First-principles data

According to r²SCAN molecular dynamics, the recoil ejection of OH from the surface of hydroxylated wurtzite ZnO(0001), with 5.6 bridging OH per nm² (kick along the outward normal to the group OH as a whole, which has 3 O-Zn bonds to the surface and whose O lies 0.96 Å below the highest atom, 1.08 nm² cell at 0 K, one trajectory after a recoil of 4.499 eV) has an OH center-of-mass kinetic energy along the surface normal at 7.74 fs of 3.80 eV, an OH center-of-mass kinetic energy along the surface normal at 16.45 fs of 2.68 eV, an OH center-of-mass kinetic energy along the surface normal at 25.45 fs of 1.91 eV, an OH center-of-mass kinetic energy along the surface normal at 37.45 fs of 1.32 eV and an OH center-of-mass kinetic energy along the surface normal at 50.95 fs of 1.02 eV.